Relaxed structures from a DFT study of Au on Hf's site in HfZrO4 (P21)

They can include metastable forms and reference structures, such as a clean host or a free molecule. Learned potentials proposed many of the starting structures, and made any amorphous part.

A periodic cell (AuHf15O64Zr16, charge -1), relaxed in r2SCAN with forces of up to 0.18 eV/Å left:
96
Lattice="-0.0046 0 10.5321 10.0993 0 5.2652 -0.0023 10.1551 5.266" pbc="T T T"
O 2.142 0.7 1.886
Zr 1.116 2.587 2.434
Zr 3.896 0.019 2.793
O 2.917 3.149 3.273
O 0.218 1.322 3.906
O 5.245 1.273 3.861
O 0.215 6.433 3.895
O 0.219 3.896 4.058
O 2.867 0.709 4.533
O 7.881 0.749 4.577
O 2.963 5.593 4.557
Hf 3.852 2.553 5.074
Hf 1.168 0.049 5.428
Hf 6.215 0.021 5.44
Hf 1.217 5.191 5.485
O 2.165 3.249 5.911
O 2.123 7.508 5.94
O 7.239 3.266 5.969
O 4.817 1.273 6.453
O 4.865 6.306 6.48
O 9.656 1.451 6.68
O 4.868 3.791 6.678
O 2.133 0.705 7.194
O 7.118 0.664 7.23
O 7.217 5.802 7.188
O 2.025 5.486 7.382
Zr 6.24 2.535 7.74
Zr 1.166 2.618 7.718
Zr 6.244 7.625 7.718
Zr 1.197 7.561 7.765
Zr 8.924 0.083 8.08
Zr 3.873 5.036 8.092
Zr 8.94 5.153 8.087
O 2.921 3.176 8.619
O 7.935 3.309 8.611
O 2.903 8.318 8.563
O 7.996 8.316 8.596
O 0.005 1.455 8.963
O 5.178 1.274 9.136
O 5.247 6.356 9.124
O 0.173 6.394 9.181
O 5.233 3.811 9.349
O 0.193 3.884 9.337
O 0.187 8.939 9.326
O 5.264 8.896 9.296
O 2.865 0.689 9.841
O 7.872 0.798 9.811
O 7.919 5.861 9.849
O 2.866 5.837 9.855
Hf 3.89 7.623 10.349
Hf 3.845 2.535 10.388
Hf 8.955 2.614 10.358
Hf 8.968 7.687 10.361
Hf 6.2 0.017 10.674
Hf 1.157 5.133 10.712
Hf 6.244 5.092 10.695
O 2.183 3.321 11.222
O 7.252 3.291 11.23
O 2.207 8.367 11.215
O 7.274 8.377 11.226
O 4.846 1.262 11.738
O 9.89 1.312 11.683
O 4.858 6.354 11.713
O 9.812 6.397 11.8
O 4.876 3.796 11.917
O 9.883 3.86 11.909
O 4.857 8.88 11.907
O 10.029 8.962 11.893
O 7.188 0.719 12.442
O 2.148 5.813 12.475
O 7.173 5.777 12.468
Zr 6.242 2.56 13.003
Zr 6.239 7.639 12.992
Zr 1.192 7.681 12.986
Zr 8.919 0.072 13.307
Zr 3.859 5.043 13.29
Zr 8.903 5.118 13.348
Zr 3.845 10.151 13.316
O 7.978 8.321 13.839
O 7.894 3.318 13.896
O 2.921 8.278 13.887
O 5.235 6.339 14.376
O 5.239 3.804 14.59
O 5.283 8.887 14.559
O 0.273 9.007 14.589
O 7.888 5.864 15.117
Hf 8.951 2.532 15.624
Hf 3.898 7.507 15.595
Hf 8.923 7.67 15.627
Hf 6.236 5.045 15.965
Au 1.344 9.972 16.059
O 7.235 8.391 16.493
O 9.899 6.424 17.02
O 9.925 3.919 17.189
O 4.802 8.859 17.152
O 9.918 8.941 17.189

A periodic cell (AuHf15O64Zr16, charge +1), relaxed in r2SCAN with forces of up to 0.14 eV/Å left:
96
Lattice="-0.0046 0 10.5321 10.0993 0 5.2652 -0.0023 10.1551 5.266" pbc="T T T"
O 2.142 0.631 1.995
Zr 1.17 2.569 2.465
O 2.893 3.219 3.324
O 0.134 1.291 3.803
O 5.241 1.278 3.885
O 0.187 6.395 3.882
O 0.205 3.839 4.057
O 2.839 0.756 4.537
O 7.861 0.756 4.554
O 2.865 5.795 4.566
Hf 3.866 2.549 5.111
Hf 1.183 0.003 5.433
Hf 6.223 0.029 5.447
Hf 1.174 5.105 5.442
O 2.195 3.309 5.95
O 2.198 8.179 5.941
O 7.233 3.262 5.973
O 10.02 1.276 6.333
O 4.843 1.271 6.473
O 4.887 6.332 6.467
O 4.865 3.805 6.688
O 2.151 0.722 7.192
O 7.223 0.741 7.185
O 2.167 5.787 7.2
O 7.225 5.795 7.185
Zr 6.217 2.547 7.747
Zr 1.16 2.564 7.722
Zr 6.261 7.607 7.735
Zr 1.214 7.564 7.842
Zr 8.867 0.017 8.114
Zr 3.88 5.064 8.081
Zr 8.925 5.098 8.07
Zr 3.941 10.146 8.102
O 2.871 3.246 8.634
O 7.922 3.277 8.615
O 2.913 8.326 8.62
O 7.994 8.295 8.618
O 5.119 1.254 9.146
O 5.237 6.342 9.133
O 0.174 6.357 9.164
O 5.228 3.798 9.349
O 0.185 3.856 9.33
O 5.272 8.888 9.334
O 0.188 8.895 9.38
O 7.835 0.779 9.813
O 2.828 5.844 9.829
O 7.904 5.823 9.84
O 2.762 0.676 9.924
Hf 3.837 2.542 10.393
Hf 8.919 2.572 10.355
Hf 3.891 7.611 10.378
Hf 8.909 7.613 10.377
Hf 6.19 0.018 10.714
Hf 1.165 5.077 10.71
Hf 6.223 5.072 10.701
O 7.239 3.286 11.241
O 2.19 3.302 11.253
O 2.228 8.371 11.251
O 7.275 8.393 11.259
O 9.904 1.263 11.627
O 4.855 6.348 11.734
O 4.822 1.27 11.761
O 9.901 6.38 11.769
O 4.854 3.807 11.931
O 9.893 3.83 11.923
O 4.869 8.89 11.946
O 9.965 8.897 11.99
O 7.184 0.737 12.447
O 7.205 5.807 12.443
O 2.151 5.791 12.464
Zr 6.22 2.564 13.008
Zr 1.216 7.618 13.016
Zr 6.238 7.625 12.998
Zr 8.893 0.035 13.298
Zr 3.857 5.072 13.329
Zr 8.904 5.106 13.336
Zr 3.816 10.13 13.327
O 7.882 3.33 13.894
O 2.92 8.296 13.891
O 7.973 8.33 13.877
O 10.076 1.421 14.179
O 5.238 6.337 14.384
O 5.213 3.813 14.607
O 5.286 8.875 14.593
O 0.204 8.995 14.714
O 7.888 5.857 15.107
Hf 8.922 2.535 15.566
Hf 3.961 7.572 15.603
Hf 8.925 7.622 15.671
Hf 6.246 5.043 15.967
Au 1.236 9.945 16.215
O 7.267 8.403 16.523
O 9.906 6.345 17.014
O 9.881 3.787 17.204
O 4.86 8.87 17.195
O 9.952 8.884 17.257

A periodic cell (AuHf15O64Zr16, charge -3), relaxed in r2SCAN with forces of up to 0.11 eV/Å left:
96
Lattice="-0.0046 0 10.5321 10.0993 0 5.2652 -0.0023 10.1551 5.266" pbc="T T T"
O 2.197 0.863 2.108
Zr 1.157 2.548 2.443
Zr 3.844 0.045 2.779
O 2.886 3.269 3.373
O 0.203 1.282 3.904
O 5.227 1.296 3.857
O 0.221 6.332 3.893
O 0.184 3.815 4.103
O 2.898 0.716 4.635
O 7.849 0.734 4.576
O 2.923 5.684 4.611
Hf 3.864 2.555 5.094
Hf 1.157 0.009 5.394
Hf 6.198 0.009 5.435
Hf 1.191 5.054 5.487
O 2.138 7.884 5.923
O 2.196 3.208 6
O 7.245 3.249 5.975
O 4.882 6.352 6.448
O 4.819 1.291 6.497
O 9.721 1.394 6.637
O 4.884 3.822 6.685
O 2.112 0.564 7.176
O 7.13 0.654 7.223
O 2.114 5.715 7.248
O 7.212 5.785 7.202
Zr 6.249 2.538 7.741
Zr 1.123 7.624 7.717
Zr 6.228 7.652 7.732
Zr 1.272 2.456 7.854
Zr 8.961 0.033 7.998
Zr 8.93 5.101 8.09
Zr 3.88 5.154 8.05
O 7.947 3.258 8.615
O 2.915 3.45 8.602
O 7.885 8.33 8.624
O 2.867 8.354 8.561
O 0.167 6.363 9.138
O 5.244 6.394 9.133
O 5.212 1.285 9.155
O 5.288 3.863 9.335
O 0.172 8.907 9.29
O 5.225 8.914 9.319
O 0.215 3.827 9.378
O 2.671 1.284 9.47
O 7.89 0.759 9.82
O 7.914 5.841 9.837
O 2.859 5.873 9.847
Hf 3.891 2.668 10.344
Hf 3.856 7.655 10.35
Hf 8.954 2.532 10.39
Hf 8.998 7.683 10.358
Hf 6.213 0.033 10.69
Hf 1.168 5.12 10.717
Hf 6.258 5.125 10.717
O 7.275 3.31 11.243
O 2.141 8.318 11.172
O 7.223 8.347 11.209
O 2.244 3.388 11.269
O 4.825 1.313 11.691
O 9.919 1.259 11.702
O 9.869 6.295 11.733
O 4.853 6.379 11.713
O 4.833 8.915 11.903
O 9.951 3.767 11.998
O 4.904 3.852 11.959
O 9.823 8.799 11.967
O 7.182 0.73 12.44
O 2.119 5.776 12.482
O 7.211 5.798 12.473
Zr 6.237 2.566 13.012
Zr 1.14 7.665 12.989
Zr 6.233 7.651 12.969
Zr 8.93 0 13.323
Zr 3.829 5.093 13.331
Zr 8.934 5.056 13.334
Zr 3.845 10.149 13.344
O 3.01 8.098 13.721
O 7.894 3.299 13.903
O 7.904 8.31 13.889
O 10.066 1.384 14.259
O 5.263 6.343 14.387
O 0.132 8.842 14.435
O 5.245 3.817 14.606
O 5.254 8.911 14.561
O 7.915 5.809 15.125
Hf 8.964 2.486 15.645
Hf 3.916 7.554 15.571
Hf 8.905 7.647 15.608
Au 2.186 9.81 15.774
Hf 6.25 5.051 15.969
O 7.226 8.371 16.49
O 9.887 6.398 17.018
O 9.862 8.909 17.112
O 9.923 3.886 17.196
O 4.856 8.896 17.184

A periodic cell (AuHf15O64Zr16, charge -2, atomic moments summing to 1 μB), relaxed in r2SCAN with forces of up to 0.12 eV/Å left:
96
Lattice="-0.0046 0 10.5321 10.0993 0 5.2652 -0.0023 10.1551 5.266" pbc="T T T"
O 2.201 0.802 1.979
Zr 1.146 2.583 2.438
Zr 3.878 0.038 2.786
O 2.925 3.184 3.297
O 0.229 1.315 3.906
O 5.246 1.279 3.862
O 0.206 6.399 3.892
O 0.217 3.882 4.067
O 2.889 0.709 4.585
O 7.879 0.745 4.579
O 2.967 5.601 4.557
Hf 3.861 2.557 5.08
Hf 1.173 0.045 5.428
Hf 6.213 0.011 5.44
Hf 1.222 5.179 5.484
O 2.174 3.243 5.924
O 2.091 7.518 5.923
O 7.252 3.274 5.96
O 4.835 1.283 6.463
O 4.85 6.316 6.476
O 9.677 1.444 6.674
O 4.873 3.799 6.674
O 2.128 0.697 7.207
O 7.135 0.659 7.218
O 7.206 5.796 7.194
O 2.024 5.5 7.374
Zr 6.254 2.542 7.728
Zr 1.173 2.602 7.729
Zr 1.159 7.583 7.737
Zr 6.22 7.631 7.72
Zr 3.863 0.027 8.071
Zr 8.943 0.066 8.056
Zr 3.866 5.05 8.085
Zr 8.933 5.136 8.085
O 2.93 3.197 8.609
O 7.95 3.289 8.606
O 2.88 8.328 8.556
O 7.934 8.316 8.598
O 0.012 1.438 8.976
O 5.268 1.292 9.13
O 5.236 6.361 9.126
O 0.167 6.397 9.171
O 5.244 3.827 9.339
O 0.202 3.878 9.34
O 0.184 8.939 9.321
O 5.245 8.896 9.303
O 2.97 0.758 9.803
O 7.904 0.769 9.819
O 7.91 5.84 9.843
O 2.862 5.841 9.854
Hf 3.874 7.633 10.346
Hf 3.864 2.537 10.371
Hf 8.963 2.594 10.359
Hf 8.96 7.677 10.356
Hf 6.214 0.021 10.671
Hf 1.159 5.136 10.716
Hf 6.238 5.094 10.7
O 2.21 3.345 11.226
O 7.26 3.289 11.225
O 2.187 8.359 11.215
O 7.247 8.356 11.218
O 4.874 1.276 11.732
O 9.901 1.303 11.692
O 4.848 6.359 11.713
O 9.81 6.355 11.783
O 4.891 3.805 11.93
O 9.893 3.836 11.918
O 4.847 8.884 11.905
O 9.925 8.886 11.93
O 7.196 0.711 12.444
O 2.14 5.815 12.482
O 7.17 5.775 12.475
Zr 6.248 2.557 13.002
Zr 6.231 7.646 12.987
Zr 1.161 7.692 13
Zr 8.928 0.05 13.321
Zr 3.855 5.051 13.293
Zr 8.904 5.107 13.343
O 7.91 3.304 13.886
O 2.91 8.29 13.883
O 7.95 8.318 13.859
O 5.23 6.352 14.382
O 0.18 8.93 14.516
O 5.254 3.81 14.592
O 5.27 8.899 14.559
O 7.891 5.847 15.116
Hf 8.961 2.525 15.629
Hf 3.876 7.522 15.592
Hf 8.915 7.668 15.62
Hf 6.232 5.055 15.969
Au 1.371 9.997 16.038
O 7.219 8.374 16.49
O 9.89 6.422 17.022
O 4.788 8.871 17.148
O 9.933 3.913 17.187
O 9.893 8.937 17.16

A periodic cell (AuHf15O64Zr16, atomic moments summing to 0.9 μB), relaxed in r2SCAN with forces of up to 0.18 eV/Å left:
96
Lattice="-0.0046 0 10.5321 10.0993 0 5.2652 -0.0023 10.1551 5.266" pbc="T T T"
O 2.131 0.663 1.899
Zr 1.124 2.564 2.442
Zr 3.904 0.008 2.807
O 2.892 3.195 3.306
O 0.197 1.298 3.897
O 5.238 1.276 3.868
O 0.203 6.4 3.88
O 0.2 3.853 4.054
O 2.849 0.733 4.528
O 7.877 0.745 4.571
O 2.897 5.734 4.566
Hf 3.853 2.55 5.088
Hf 1.165 0.031 5.431
Hf 6.216 0.021 5.439
Hf 1.179 5.121 5.448
O 2.181 3.288 5.941
O 7.239 3.259 5.972
O 2.193 7.932 5.969
O 4.822 1.273 6.456
O 4.882 6.329 6.464
O 9.724 1.388 6.62
O 4.868 3.801 6.679
O 2.141 0.715 7.186
O 7.134 0.671 7.224
O 2.125 5.715 7.244
O 7.22 5.798 7.185
Zr 6.226 2.536 7.742
Zr 1.159 2.574 7.733
Zr 6.254 7.625 7.719
Zr 1.187 7.592 7.804
Zr 8.909 0.067 8.081
Zr 3.879 5.064 8.075
Zr 8.928 5.125 8.072
O 2.888 3.231 8.62
O 7.931 3.281 8.608
O 2.903 8.329 8.601
O 7.999 8.307 8.595
O 0.033 1.403 9
O 5.155 1.269 9.137
O 5.244 6.352 9.121
O 0.178 6.367 9.163
O 5.231 3.806 9.345
O 0.189 3.858 9.331
O 0.191 8.915 9.333
O 5.265 8.893 9.304
O 2.841 0.676 9.849
O 7.864 0.786 9.814
O 2.851 5.832 9.833
O 7.913 5.837 9.843
Hf 3.843 2.544 10.385
Hf 8.931 2.582 10.36
Hf 3.889 7.617 10.358
Hf 8.943 7.645 10.357
Hf 6.199 0.023 10.692
Hf 1.161 5.104 10.706
Hf 6.229 5.082 10.696
O 2.176 3.292 11.232
O 7.243 3.286 11.235
O 2.213 8.369 11.227
O 7.269 8.369 11.222
O 4.834 1.273 11.743
O 9.888 1.293 11.692
O 4.857 6.348 11.719
O 9.872 6.385 11.77
O 4.858 3.804 11.924
O 9.898 3.841 11.922
O 4.864 8.88 11.912
O 9.988 8.939 11.902
O 7.186 0.72 12.446
O 2.152 5.799 12.459
O 7.193 5.782 12.453
Zr 6.227 2.561 13.005
Zr 6.25 7.631 12.982
Zr 1.202 7.652 12.987
Zr 8.911 0.054 13.313
Zr 3.852 5.062 13.315
Zr 8.902 5.103 13.342
Zr 3.84 10.141 13.308
O 7.987 8.311 13.835
O 7.896 3.303 13.893
O 2.927 8.288 13.878
O 5.247 6.335 14.375
O 5.223 3.809 14.599
O 5.294 8.887 14.562
O 0.256 8.973 14.604
O 7.894 5.847 15.111
Hf 8.942 2.53 15.621
Hf 3.962 7.561 15.582
Hf 8.922 7.646 15.635
Hf 6.242 5.044 15.965
Au 1.307 9.945 16.07
O 7.245 8.388 16.49
O 9.906 6.394 17.009
O 9.915 3.877 17.191
O 4.839 8.877 17.165
O 9.926 8.918 17.203

A periodic cell (AuHf15O64Zr16, charge -3), relaxed in r2SCAN with forces of up to 0.22 eV/Å left:
96
Lattice="-0.0046 0 10.5321 10.0993 0 5.2652 -0.0023 10.1551 5.266" pbc="T T T"
O 2.28 0.983 2.074
Zr 1.154 2.59 2.446
Zr 3.857 0.035 2.766
O 2.895 3.277 3.366
O 0.23 1.299 3.901
O 5.237 1.286 3.852
O 0.214 6.351 3.901
O 0.189 3.846 4.097
O 2.903 0.708 4.62
O 7.868 0.74 4.581
O 2.946 5.659 4.593
Hf 3.864 2.553 5.085
Hf 1.17 0.031 5.412
Hf 6.208 0.004 5.437
Hf 1.197 5.106 5.481
O 2.066 7.646 5.909
O 2.187 3.229 5.963
O 7.256 3.259 5.964
O 4.835 1.284 6.485
O 4.856 6.33 6.465
O 9.75 1.403 6.638
O 4.88 3.808 6.68
O 2.131 0.651 7.191
O 7.154 0.662 7.211
O 7.2 5.777 7.207
O 2.066 5.605 7.313
Zr 6.258 2.541 7.732
Zr 1.116 7.594 7.74
Zr 6.225 7.638 7.742
Zr 1.208 2.535 7.79
Zr 8.974 0.044 8.006
Zr 3.861 0.037 8.089
Zr 3.87 5.101 8.068
Zr 8.925 5.117 8.095
O 2.862 8.346 8.545
O 2.928 3.322 8.601
O 7.955 3.264 8.61
O 7.887 8.331 8.629
O 0.008 1.406 8.999
O 5.281 1.292 9.135
O 5.23 6.377 9.135
O 0.152 6.38 9.159
O 5.266 3.851 9.342
O 0.181 8.924 9.305
O 5.225 8.903 9.324
O 0.214 3.856 9.361
O 2.831 1.057 9.641
O 7.922 0.755 9.823
O 7.903 5.842 9.84
O 2.848 5.869 9.844
Hf 8.957 2.549 10.378
Hf 3.876 2.614 10.369
Hf 3.859 7.652 10.353
Hf 8.994 7.689 10.366
Hf 6.241 0.023 10.685
Hf 1.159 5.141 10.726
Hf 6.242 5.112 10.713
O 7.274 3.304 11.233
O 2.155 8.342 11.188
O 7.226 8.345 11.216
O 2.238 3.415 11.253
O 4.876 1.289 11.691
O 9.921 1.281 11.702
O 4.841 6.372 11.713
O 9.833 6.295 11.756
O 4.841 8.906 11.911
O 4.907 3.829 11.96
O 9.928 3.787 11.968
O 9.823 8.793 11.985
O 7.21 0.719 12.444
O 2.123 5.804 12.488
O 7.185 5.791 12.479
Zr 6.249 2.55 13.007
Zr 1.141 7.689 13.007
Zr 6.227 7.657 12.977
Zr 8.951 0.015 13.345
Zr 3.837 5.076 13.32
Zr 8.909 5.074 13.342
O 2.97 8.188 13.772
O 7.912 3.292 13.892
O 7.901 8.323 13.896
O 5.248 6.354 14.389
O 0.136 8.861 14.457
O 5.257 3.812 14.604
O 5.243 8.918 14.576
O 7.901 5.822 15.125
Hf 8.979 2.494 15.644
Hf 3.903 7.538 15.577
Hf 8.906 7.665 15.616
Hf 6.24 5.05 15.972
Au 2.12 9.66 16.033
O 7.229 8.36 16.5
O 9.877 6.417 17.031
O 9.876 8.929 17.127
O 9.917 3.904 17.187
O 4.863 8.872 17.188

A periodic cell (AuHf15O64Zr16, charge -3), relaxed in r2SCAN with forces of up to 0.17 eV/Å left:
96
Lattice="-0.0046 0 10.5321 10.0993 0 5.2652 -0.0023 10.1551 5.266" pbc="T T T"
O 2.351 1.087 1.99
Zr 1.117 2.634 2.447
Zr 3.861 0.019 2.785
O 2.871 3.273 3.368
O 0.232 1.312 3.894
O 5.227 1.283 3.86
O 0.178 6.361 3.904
O 0.171 3.863 4.097
O 2.878 0.704 4.592
O 7.854 0.743 4.595
O 2.933 5.653 4.588
Hf 3.842 2.551 5.09
Hf 1.153 0.038 5.422
Hf 6.189 0.002 5.45
Hf 1.182 5.128 5.485
O 2 7.603 5.835
O 2.168 3.247 5.957
O 7.238 3.265 5.968
O 4.822 1.288 6.479
O 4.826 6.323 6.478
O 9.752 1.408 6.645
O 4.856 3.807 6.689
O 2.118 0.692 7.18
O 7.144 0.667 7.213
O 7.168 5.775 7.214
O 2.046 5.604 7.324
Zr 6.234 2.543 7.738
Zr 1.103 7.597 7.726
Zr 1.175 2.553 7.776
Zr 6.203 7.631 7.75
Zr 8.951 0.049 8.022
Zr 3.834 0.054 8.115
Zr 3.844 5.085 8.09
Zr 8.894 5.13 8.102
O 2.9 3.288 8.614
O 7.938 3.263 8.614
O 2.858 8.316 8.567
O 7.866 8.328 8.634
O 0 1.42 9.007
O 5.297 1.291 9.138
O 5.209 6.367 9.148
O 0.128 6.396 9.167
O 0.167 8.934 9.313
O 5.207 8.902 9.33
O 5.226 3.835 9.359
O 0.187 3.875 9.368
O 2.883 0.931 9.694
O 7.921 0.754 9.832
O 7.872 5.83 9.847
O 2.825 5.869 9.856
Hf 3.825 2.553 10.378
Hf 8.941 2.56 10.382
Hf 3.839 7.65 10.37
Hf 8.954 7.682 10.374
Hf 6.236 0.018 10.685
Hf 6.21 5.098 10.724
Hf 1.133 5.164 10.732
O 7.257 3.299 11.237
O 2.212 3.441 11.249
O 7.183 8.335 11.218
O 2.145 8.355 11.222
O 4.891 1.273 11.703
O 9.899 1.289 11.705
O 4.812 6.359 11.726
O 9.805 6.292 11.766
O 4.817 8.897 11.926
O 4.886 3.809 11.97
O 9.902 3.797 11.964
O 9.729 8.769 12
O 7.204 0.712 12.453
O 2.106 5.833 12.505
O 7.155 5.787 12.49
Zr 6.238 2.543 13.011
Zr 1.114 7.711 13.04
Zr 6.205 7.656 12.988
Zr 3.816 5.066 13.315
Zr 8.937 0.022 13.365
Zr 8.886 5.083 13.353
O 7.895 3.293 13.898
O 2.9 8.292 13.87
O 7.867 8.338 13.915
O 5.21 6.36 14.396
O 0.111 8.876 14.493
O 5.232 3.811 14.613
O 5.221 8.913 14.592
O 7.871 5.835 15.131
Hf 8.96 2.501 15.647
Hf 3.878 7.54 15.589
Hf 8.89 7.675 15.621
Hf 6.216 5.051 15.978
Au 1.958 9.674 16.439
O 7.209 8.354 16.515
O 9.849 6.431 17.044
O 9.861 8.94 17.146
O 9.891 3.919 17.194
O 4.834 8.86 17.188

A periodic cell (AuHf15O64Zr16, charge -3), relaxed in r2SCAN with forces of up to 0.21 eV/Å left:
96
Lattice="-0.0046 0 10.5321 10.0993 0 5.2652 -0.0023 10.1551 5.266" pbc="T T T"
O 2.292 1.005 2.051
Zr 1.143 2.601 2.44
Zr 3.854 0.03 2.761
O 2.89 3.272 3.357
O 5.233 1.283 3.847
O 0.229 1.305 3.894
O 0.202 6.356 3.896
O 0.185 3.853 4.088
O 2.897 0.704 4.607
O 7.863 0.742 4.578
O 2.945 5.651 4.583
Hf 3.855 2.552 5.079
Hf 1.165 0.036 5.411
Hf 6.201 0.004 5.434
Hf 1.193 5.118 5.476
O 2.042 7.599 5.885
O 2.179 3.233 5.951
O 7.251 3.261 5.957
O 4.831 1.285 6.476
O 4.844 6.325 6.463
O 9.748 1.405 6.635
O 4.872 3.806 6.675
O 2.126 0.667 7.184
O 7.15 0.663 7.204
O 7.189 5.776 7.202
O 2.051 5.587 7.319
Zr 6.252 2.542 7.726
Zr 1.108 7.592 7.73
Zr 6.217 7.634 7.739
Zr 1.193 2.546 7.774
Zr 8.967 0.049 8.005
Zr 3.854 0.045 8.091
Zr 3.86 5.091 8.069
Zr 8.916 5.122 8.091
O 2.856 8.336 8.542
O 2.922 3.299 8.596
O 7.951 3.265 8.604
O 7.878 8.334 8.626
O 0.008 1.411 8.996
O 5.289 1.294 9.128
O 5.222 6.373 9.132
O 0.143 6.387 9.157
O 5.252 3.847 9.339
O 0.175 8.929 9.302
O 5.215 8.902 9.32
O 0.206 3.863 9.354
O 2.859 1.001 9.665
O 7.921 0.753 9.818
O 7.893 5.84 9.835
O 2.841 5.866 9.841
Hf 3.861 2.593 10.364
Hf 8.952 2.554 10.372
Hf 3.85 7.649 10.351
Hf 8.98 7.687 10.363
Hf 6.238 0.021 10.678
Hf 1.15 5.147 10.722
Hf 6.232 5.107 10.709
O 7.266 3.302 11.225
O 2.23 3.419 11.244
O 2.151 8.346 11.191
O 7.211 8.342 11.21
O 4.878 1.282 11.69
O 9.912 1.285 11.698
O 4.831 6.367 11.71
O 9.82 6.294 11.755
O 4.831 8.902 11.911
O 4.9 3.822 11.955
O 9.914 3.791 11.955
O 9.797 8.787 11.984
O 7.208 0.718 12.439
O 2.118 5.813 12.487
O 7.173 5.789 12.476
Zr 6.246 2.548 13.001
Zr 1.131 7.697 13.011
Zr 6.22 7.657 12.974
Zr 8.947 0.02 13.344
Zr 3.83 5.07 13.31
Zr 8.9 5.077 13.338
O 2.942 8.228 13.801
O 7.907 3.291 13.886
O 7.891 8.327 13.895
O 5.235 6.358 14.384
O 0.127 8.866 14.462
O 5.25 3.812 14.599
O 5.234 8.918 14.575
O 7.891 5.826 15.119
Hf 8.974 2.496 15.639
Hf 3.893 7.538 15.575
Hf 8.9 7.669 15.613
Hf 6.232 5.049 15.968
Au 2.069 9.649 16.148
O 7.222 8.358 16.498
O 9.867 6.421 17.029
O 9.871 8.934 17.127
O 9.909 3.909 17.181
O 4.855 8.866 17.183
